At the DFT (PBEsol) level, Pb5SSe2Te2 (Imm2) (+1% uniaxial strain parallel to [010]) shows a volume per atom of 30.1 A^3/atom.

At the r2SCAN+rVV10 level, Hf2NbS5Te (P3m1) shows an electronic density of states near the Fermi level (within about 0.2 eV) of 0.370 states/eV per atom, a Voigt–Reuss–Hill shear modulus of 25.07 GPa, a VRH Young's modulus of 61.35 GPa, an elastic stiffness coefficient c11 of 124.2 GPa, an elastic stiffness coefficient c12 of 25.39 GPa and an elastic stiffness coefficient c13 of 10.99 GPa.

At the rVV10 level, C4H10N2O4 (Pccn) (+2% biaxial strain in (010), no Poisson relaxation) shows a strain energy per atom of 0.894 meV atom⁻¹ and a ⟨σ∥⟩ (tension positive) of 0.792 GPa.

According to DFT (PBEsol), AlPt2Ti (P4/mmm) has an elastic Debye temperature θD of 338.1 K.

According to HSE06 hybrid DFT, Ti5Ag3 (P4/mmm) (remark: doubtful) has a ΔEf of -0.01 eV per atom.

According to DFT (PBEsol), B2GaLaO6 (R-3) has an elastic stiffness coefficient c33 of 173.5 GPa, an elastic stiffness coefficient c44 of 47.26 GPa, a polycrystalline Poisson's ratio ν (Hill average) of 0.348, a polycrystalline longitudinal sound velocity of 6.756 km s⁻¹, a transverse wave speed cT in a polycrystalline solid of 3.260 km s⁻¹ and an elastic Debye temperature θD of 491.6 K.

According to rVV10, In3Te4 (R-3m) (+0.8% uniaxial strain parallel to [1-100]) has an electronic density of states near the Fermi level (within about 0.2 eV) of 0.271 states/eV per atom, a strain energy per atom of 0.322 meV atom⁻¹ and a uniaxial stress (+ tensile, − compressive) of 0.385 GPa.

At the WC level, SrTe4Y2 (P2/m) shows a hole conductivity effective mass (directional harmonic mean) of 0.290 m_e.

At the HSE06+D3(BJ) level, W2VS5Te (P3m1) shows a volume per atom of 17.6 A^3/atom.

According to HSE06 hybrid DFT, ZrMoWO8 (Cm) (+0.75% uniaxial strain along [010]) (remark: doubtful) has a hole conductivity effective mass (directional harmonic mean) of 1.862 m_e.

According to PET-OMat-S (machine-learned potential), HfS4V (I-4) has a ΔEf of -0.89 eV per atom.

According to DSH, BaO3Zn2 (Immm) has a calculated band-gap energy of 4.26 eV.

According to HSE06 hybrid DFT, Al3GaIn6P10 (Pm) (-1.5% biaxial strain parallel to (100)) has a volume per atom of 23.0 A^3/atom.

At the r2SCAN+D3(BJ)-ATM level, Cu4Si (I4/m) (-0.5% uniaxial strain parallel to [110]) shows an electronic density of states near the Fermi level (within about 0.2 eV) of 0.245 states/eV per atom, a strain energy per atom of 0.127 meV atom⁻¹ and a uniaxial stress (+ tensile, − compressive) of -0.668 GPa.

According to DFT (PBEsol), B2 MnNi (+1% biaxial strain parallel to (001)) has an atomic orbital magnetic moment (most magnetic element) of 0.010 μ_B, a strain energy per atom of -0.515 meV atom⁻¹ and a ⟨σ∥⟩ (tension positive) of 0.258 GPa.

At the SevenNet-l3i5 (machine-learned potential) level, Ag4Al3GaTe8 (Cm) (uniaxially strained by -4.5% along [001], zero transverse strain) shows a strain energy per atom of 12.59 meV atom⁻¹ and a uniaxial stress (+ tensile, − compressive) of -2.916 GPa.

At the SCAN level, Co2Fe3Ni6Pd (Pm) (remark: doubtful: it includes the strain energy of another functional's geometry) shows a ΔEf of -0.07 eV per atom.

According to PET-OMat-S (machine-learned potential), Au2GeTe3 (Imm2) has a volume per atom of 31.4 A^3/atom.

At the AK13 level, Ga2In5N8Sc (P3m1) shows an effective mass of electrons of 0.19 m_e.

According to HSE06+D3(BJ), MoS8Ta2W (Pmm2) (remark: doubtful: it includes the strain energy of another functional's geometry) has a ΔEf of -1.13 eV per atom.

At the r2SCAN+D3(BJ) level, C24H12Cl4N4O2S8 (P-1) (at p = 2 GPa) shows an electronic density of states near the Fermi level (within about 0.4 eV) of 0.071 states/eV per atom.

At the DFT (PBEsol) level, Pb2Sn2HgS5 (R3m) shows a density of 7.075 g cm⁻³, a ⟨dNN⟩ of 2.852 Å, a cell length a of 4.088 Å, a cell length c of 49.27 Å and an average Hg-site bond length (6 nearest neighbors) of 2.785 Å.

At the r2SCAN+rVV10 level, BN2Sc (Pmma) shows a density of 3.473 g cm⁻³, a ⟨dNN⟩ of 1.610 Å, a cell length a of 4.853 Å, a lattice parameter b of 2.842 Å, a cell length c of 5.808 Å and an average Sc-site bond length (3 nearest neighbors) of 2.044 Å.

At the r2SCAN meta-GGA level, Pt16ZrBi (C2/m) shows an electronic density of states near the Fermi level (within about 0.4 eV) of 0.875 states/eV per atom, a Voigt–Reuss–Hill shear modulus of 64.13 GPa, a VRH Young's modulus of 176.5 GPa, a polycrystalline Poisson's ratio ν (Hill average) of 0.376, a polycrystalline longitudinal sound velocity of 4.048 km s⁻¹ and a transverse wave speed cT in a polycrystalline solid of 1.802 km s⁻¹.

At the DFT (PBEsol) level, Cu4In2Sn (R-3m) (at p = 6 GPa) shows a volume per atom of 15.9 A^3/atom.

According to r2SCAN+rVV10, Sn3Si5C6Ge2 (P3m1) (+1.6% biaxial strain in the (0001) plane) (remark: doubtful: a label or description may not fit the structure that was computed) has a d_max from Si to its first coordination shell of 2.025 Å.

At the r2SCAN+D3(BJ) level, InGa4AlAs6 (Pmm2) shows a calculated band-gap energy of 0.89 eV.

At the DFT (PBEsol) level, Ag8BiCa2Sb (P-4m2) (+2.25% shear, axes [100] and [001]) shows an electronic density of states near the Fermi level (within about 0.4 eV) of 0.333 states/eV per atom, a strain energy per atom of 1.130 meV atom⁻¹ and a τ of 0.772 GPa.

According to HISS+SOC, B4Mo3 (Immm) has a calculated band-gap energy of 0.00 eV.

According to HSE06 hybrid DFT, anti-CdI2-type dititanium oxide (P-3m1) (-3% uniaxial strain parallel to [1-100]) has an electronic density of states near the Fermi level (within about 0.2 eV) of 0.233 states/eV per atom and a mean Fermi velocity ⟨vF⟩ of 5.777 10⁵ m/s.

According to vdW-DF-C09, CdIn2S4 (R-3m) has an effective mass of electrons of 0.32 m_e. As measured, CdIn2S4 (Fd-3m) has an electron mass of 0.18 m_e.

At the r2SCAN+D3(BJ) level, PtReS2Se2 (Cm) shows an electronic density of states near the Fermi level (within about 0.2 eV) of 0.617 states/eV per atom.